Simulation summary

InCuSr2O3Se (space group P4/nmm), on the lattice of Sr2CuInO3S; GGA-PBEsol; lowest ω_opt(Γ) (< 0 if imaginary) -69.31 cm^-1
ordered HgSe0.8Te0.2 (space group R3m), +1.2% uniaxial strain along [0001]; Stillinger-Weber (force field); ΔE vs. the undeformed cell 0.722 meV atom⁻¹; uniaxial stress σ (positive in tension) 0.665 GPa
Ca3Sr3GeS8 (space group R-3m); DD-r2SCANH+SOC; calculated E_gap 2.12 eV
SnMgCa2N (space group P4/mmm); GGA-PBEsol; volume 20.6 Å^3/atom
CaPd2Au4 (space group I4/mmm); PET-MAD-S 1.6 (machine-learned potential); Hill shear modulus 29.65 GPa; VRH-averaged elastic modulus E 81.66 GPa; C11 142.0 GPa; C12 103.5 GPa; C13 80.34 GPa; C33 182.8 GPa
WNa3O3F3 (space group R3); GGA-PBEsol; Hill shear modulus 25.10 GPa; VRH-averaged elastic modulus E 63.93 GPa; C11 88.18 GPa; C12 35.61 GPa; C13 28.79 GPa
Al2SrS4 (space group I422), +1.6% biaxial strain in the (110) plane, other dimensions held; r2SCAN meta-GGA; ΔE vs. the undeformed cell 4.200 meV atom⁻¹; average in-plane stress (tensile positive) 1.711 GPa
ordered Mg0.75Zn0.25Ge2 (space group R-3m); HSE06 hybrid DFT; calculated E_gap 0.00 eV
Al2GaInP4 (space group P-4m2); r2SCAN meta-GGA; volume 21.7 Å^3/atom
MgSrO4 (space group C2); r2SCAN+D3(BJ)-ATM (remark: without LO-TO splitting); highest Γ-point phonon frequency 880 cm^-1
LiAgAl2Se3Te (space group P1); MN15-L (remark: doubtful); harmonic mean of the directional hole effective masses 1.939 mₑ
ZnLiRbF6 (space group P312), +1.5% uniaxial strain along [0001]; HSE06 hybrid DFT; density of states N(E) averaged over approximately E_F ± 0.2 eV 0.850 states/eV per atom
InAgAu2Cu (space group P3m1); SevenNet-0 (machine-learned potential); lowest ω_opt(Γ) (< 0 if imaginary) 34.99 cm^-1
IrCeSi3 (space group I4mm); PBEsol+U (remark: doubtful); maximum site-projected spin moment 0.165 Bohr magnetons
Zn3HgSe3Te (space group P3m1); PET-OMat-S (machine-learned potential) (remark: without LO-TO splitting); highest Γ-point phonon frequency 210 cm^-1
Pt2Rh (space group P-3m1); HSE06 hybrid DFT; density of states N(E) averaged over approximately E_F ± 0.2 eV 1.289 states/eV per atom; Fermi-surface average of v_F 4.977 10⁵ m/s
Rb2Cs4OTe2 (space group C2/m); r2SCAN meta-GGA; mean nearest-neighbour (NN) separation for cesium 2.831 Å; mean nearest-neighbour (NN) separation for rubidium 2.806 Å
TiMoC (space group Cm); r2SCAN meta-GGA; electron-phonon interaction constant lambda 0.351; mean free path of electrons at room temperature 3.792 nm
InAg2 (space group Cmcm), +0.75% biaxial strain in the (001) plane; HSE06 hybrid DFT; volume 19.4 Å^3/atom
AlLiS2 (space group P-4m2); GAM; enthalpy of formation -0.88 eV/atom
ordered Ta0.5Nb0.5C (space group P-6); WC; density of states N(E) averaged over approximately E_F ± 0.4 eV 0.530 states/eV per atom
PdCaO3 (space group P63mc); MS1; volume 13.7 Å^3/atom
AlLu2CaO (space group P4/mmm), on the lattice of CaY2AlO; AM05; density of states N(E) averaged over approximately E_F ± 0.2 eV 0.487 states/eV per atom
ZrCu2Ga (space group Fm-3m); r2SCAN meta-GGA (remark: without LO-TO splitting); highest Γ-point phonon frequency 214 cm^-1
Rh2Ta (space group Cmmm); HSE06 hybrid DFT; enthalpy of formation -0.80 eV/atom
Sc2Si2S7 (space group C2/m); MACE-MPA-0 (machine-learned potential); volume 22.8 Å^3/atom
Bi4PtPd3Y4 (space group P-43m); HSE06 hybrid DFT; calculated E_gap 0.00 eV
CuYSTe (space group R-3m); GGA-PBEsol (remark: doubtful); ε(0) 19.2
Zn2AgRu (space group P4/mmm); GGA-PBEsol; (ρλ)_avg over directions 13.33 10⁻¹⁶ Ω m²; resistivity–mean free path product in the basal plane 11.32 10⁻¹⁶ Ω m²; ρλ along the c-axis 20.72 10⁻¹⁶ Ω m²; Poisson's ratio (Voigt–Reuss–Hill average) 0.317; isotropic aggregate V_P 5.059 km/s; speed of sound (shear waves, polycrystal) 2.618 km/s
TaScMg (space group P3m1); r2SCAN meta-GGA; resistivity–mean free path product in the basal plane 18.15 10⁻¹⁶ Ω m²; ρλ along the c-axis 113.5 10⁻¹⁶ Ω m²
VMo2C (space group P63/mmc); SCAN+rVV10 (remark: doubtful: it includes the strain energy of another functional's geometry); enthalpy of formation 0.06 eV/atom
ScFrTe2 (space group P63/mmc); SCAN; harmonic mean of the directional hole effective masses 0.381 mₑ